Simulation summary

With DFT (r2SCAN), we obtain for a (010)-oriented Zr2Se surface (Pnnm) a surface formation energy of 1.39 J m⁻².

With DFT (r2SCAN), we obtain for a (100)-oriented CaAl2O4 surface (Fd-3m) (remark: may be polar) a surface formation energy of 1.74 J m⁻².

Calculations on a (11-23)-oriented 6H-BaTcO3 surface (P6_3/mmc) with DFT (r2SCAN) yield a surface formation energy of 1.40 J m⁻².

With r²SCAN+rVV10, we obtain for a (110)-oriented Ru2ZnSn surface (Fm-3m) a surface formation energy of 2.01 J m⁻².